{"formula": "francium indium gallium iodide (Fr2InGaI6)", "sg": "Fm-3m, No. 225", "xc": "r2SCAN+rVV10", "electron density-of-states effective mass [m0]": 0.49, "electron effective density of states (Nc) at 300 K [per cm³]": 8.7e+18, "energy separation to the next conduction band [eV]": 3.95, "hole effective mass mp* [m0]": 0.42, "valence band DOS mass [m0]": 3.3, "valence-band effective DOS at 300 K [per cm³]": 1.5e+20}
{"formula": "ScMn2SiC", "sg": "Cmcm", "xc": "r2SCAN", "elastic stiffness C44 [GPa]": 77.3, "elastic stiffness C55 [GPa]": 123, "elastic stiffness C66 [GPa]": 85.5}
{"formula": "intermetallic V2Pd9Zn", "sg": "P4/mmm, No. 123", "xc": "r2SCAN", "average Bader volume of V [Å3]": 10.0, "average Bader volume of Pd [Å3]": 15.9, "average Bader volume of Zn [Å3]": 11.5}
{"formula": "SrHgGeS4", "sg": "Ama2", "xc": "r2SCAN+rVV10", "enthalpy of formation [eV/atom]": -1.01}
{"formula": "potassium thallium cadmium bromide (K2TlCdBr6)", "sg": "P2_1/c, No. 14", "xc": "r2SCAN+rVV10", "nearest-neighbour Cd–Br distance [Å]": 2.74, "nearest-neighbour Tl–Br distance [Å]": 2.92, "nearest-neighbour K–Br distance [Å]": 3.27}
{"formula": "RbPuO(AsO4)", "sg": "C2/c, No. 15", "xc": "r2SCAN", "size of the spin moment per plutonium atom with spin-orbit interaction included [μB]": 3.31, "net spin moment μS from a spin-orbit calculation [μB per formula unit]": 3.86}
{"formula": "MgCoGaO4", "sg": "P4122", "xc": "r2SCAN+U", "electron density-of-states effective mass [m0]": 2.5, "electron effective density of states (Nc) at 300 K [per cm³]": 9.9e+19, "energy separation to the next conduction band [eV]": 0.00, "hole effective mass mp* [m0]": 4.7, "valence band DOS mass [m0]": 6.8, "valence-band effective DOS at 300 K [per cm³]": 4.5e+20}
{"formula": "intermetallic Mg6Ag10In", "sg": "P-31m, No. 162", "xc": "r2SCAN", "worst-axis ρ0λ [×10⁻¹⁶ Ω m²]": 12.0}
{"formula": "Sr4AlRuO8", "sg": "Cmmm", "xc": "r2SCAN", "me* [m0]": 7.10}
{"formula": "strontium indium lead phosphide (Sr2InPbP)", "sg": "P2_1/m, No. 11", "xc": "r2SCAN+rVV10", "V/N [A^3/atom]": 32.6}
{"formula": "GdSbO2Br2", "sg": "P4mm, No. 99", "xc": "r2SCAN+rVV10", "in-plane (ab) hole effective mass [m0]": 0.88, "c-axis hole effective mass [m0]": 9.9}
{"formula": "scandium zirconium oxide (Sc6Zr2O)", "sg": "C2/m, No. 12", "xc": "r2SCAN", "Drude plasma energy ħΩ_p [eV]": 2.02, "square root of the mean-square Fermi velocity [×10⁵ m/s]": 1.70, "λ × ρ0 [×10⁻¹⁶ Ω m²]": 23.8, "minimum plasma energy ħω_p [eV]": 1.16, "maximum Drude plasma frequency [eV]": 2.98, "resistivity–mean free path product along the best axis [×10⁻¹⁶ Ω m²]": 12.2}
{"formula": "intermetallic HfTaCu", "sg": "P4/nmm, No. 129", "xc": "r2SCAN", "enthalpy of formation [eV/atom]": -0.07}
{"formula": "strontium manganese tin oxide (Sr2MnSn2O8)", "sg": "C2/m, No. 12", "xc": "r2SCAN+U", "3d orbital population per Mn atom (occupied states)": 4.7, "barycentre of the filled part of the Mn 3d band referenced to the valence band edge Ev [eV]": -3.41, "5s orbital population per Sn atom (occupied states)": 0.7, "barycentre of the filled part of the Sn 5s band referenced to the valence band edge Ev [eV]": -5.84, "5p orbital population per Sn atom (occupied states)": 0.9, "barycentre of the filled part of the Sn 5p band referenced to the valence band edge Ev [eV]": -3.31}
{"formula": "platinum rhodium selenide (PtRhSe4)", "sg": "P2/m, No. 10", "xc": "r2SCAN+rVV10", "elastic stiffness C46 [GPa]": 8.8}
{"formula": "C7H4N3OTl", "sg": "P-1, No. 2", "xc": "r2SCAN+rVV10", "elastic stiffness C45 [GPa]": -3.4, "elastic stiffness C46 [GPa]": 1.6, "elastic stiffness C56 [GPa]": 1.4}
{"formula": "BiSCl", "sg": "Pnma", "xc": "r2SCAN+rVV10 shifted to the HSE06 gap", "computed energy difference ΔE (absorption onset minus band gap) [eV]": 0.23, "lowest photon energy with direct absorption coefficient α_dir ≥ 10 μm⁻¹ [eV]": 3.24, "coefficient of direct absorption for 589 nm light [per μm]": 0.00, "ideal PCE at 0.5 μm absorber thickness (direct transitions only) [%]": 7.2}
{"formula": "calcium erbium titanium oxide (Ca3ErTi4O12)", "sg": "Pm, No. 6", "xc": "r2SCAN+U", "remark": "4f levels left out", "total magnetization excluding 4f moments [μB per formula unit]": 1, "magnetization μ₀M without 4f moments [T]": 0.052, "percent spin polarization at the Fermi level excluding 4f moments": 100}
{"formula": "intermetallic Cu13Au2", "sg": "P-1, No. 2", "xc": "r2SCAN", "average Bader volume of Cu [Å3]": 11.5, "average Bader volume of Au [Å3]": 17.6}
{"formula": "neodymium disilicate", "sg": "P2_1/c, No. 14", "xc": "r2SCAN", "B/G": 2.16, "speed of sound (longitudinal) [km s⁻¹]": 5.69, "shear-wave speed cs [km s⁻¹]": 3.05, "vm [km s⁻¹]": 3.40, "Debye temperature θD [K]": 437, "κ_min [W/(m·K)]": 1.2}
{"formula": "C15H8N2OS", "sg": "P2_1, No. 4", "xc": "r2SCAN+rVV10", "ΔE_hull [meV per atom]": 273, "cohesive energy per atom [eV/atom]": 5.52, "ρ [g cm⁻³]": 1.50}
{"formula": "lanthanum yttrium arsenide (LaY2As3)", "sg": "P-3m1, No. 164", "xc": "r2SCAN+rVV10", "colour parameter L*": 65, "a* value": 2, "color parameter b*": 0.00, "C* (CIELAB color)": 2}
{"formula": "CaGe3Se4", "sg": "Pm", "xc": "r2SCAN+rVV10 shifted to the HSE06 gap", "RI (long-wavelength limit)": 3.88, "clamped-ion dielectric permittivity ε(∞)": 15.1, "optical constant n at 589 nm": 4.68, "long-wavelength birefringence": 0.577, "refractive-index anisotropy at 589 nm": 0.769, "lowest photon energy with direct absorption coefficient α_dir ≥ 1 μm⁻¹ [eV]": 1.06}
{"formula": "Y6Pt2Te3S", "sg": "C2/m, No. 12", "xc": "r2SCAN+rVV10", "Drude plasma energy ħΩ_p [eV]": 1.91, "square root of the mean-square Fermi velocity [×10⁵ m/s]": 2.73, "λ × ρ0 [×10⁻¹⁶ Ω m²]": 40.6, "minimum plasma energy ħω_p [eV]": 1.67, "maximum Drude plasma frequency [eV]": 2.25, "resistivity–mean free path product along the best axis [×10⁻¹⁶ Ω m²]": 33.2}
{"formula": "SrCa(OH)2Cl2", "sg": "P3m1, No. 156", "xc": "r2SCAN", "enthalpy of formation [eV/atom]": -2.34}
{"formula": "mercury gallium aluminum selenide (HgGaAlSe4)", "sg": "I-4, No. 82", "xc": "r2SCAN+rVV10", "nearest-neighbour Al–Se distance [Å]": 2.40, "nearest-neighbour Ga–Se distance [Å]": 2.42, "nearest-neighbour Hg–Se distance [Å]": 2.66}
{"formula": "CsMo2O2(PO4)(P2O7)", "sg": "P21", "xc": "r2SCAN+U", "magnetization M [μ_B/atom]": 0.00}
{"formula": "potassium strontium actinium oxide (K2SrAcO4)", "sg": "P2/m, No. 10", "xc": "HSE06", "computed band gap [eV]": 0.66}
{"formula": "bismuth gallium oxide (BiGaO3)", "sg": "Cm, No. 8", "xc": "r2SCAN", "V/N [A^3/atom]": 13.0}
{"formula": "CaVF4", "sg": "C2/c", "xc": "r2SCAN+U", "magnetization M [μ_B/atom]": 0.50}
{"formula": "intermetallic Li2MgHg4Cd", "sg": "R-3m, No. 166", "xc": "r2SCAN", "nearest-neighbour Mg–Hg distance [Å]": 2.88, "nearest-neighbour Li–Hg distance [Å]": 2.92, "nearest-neighbour Hg–Cd distance [Å]": 2.98}
{"formula": "intermetallic LaCo2Zn", "sg": "R3m, No. 160", "xc": "r2SCAN", "modulus of the zinc nuclear quadrupole coupling e²Qq/h [MHz]": 17.0, "highest zero-field quadrupole resonance frequency of the Zn nuclei [MHz]": 5.10}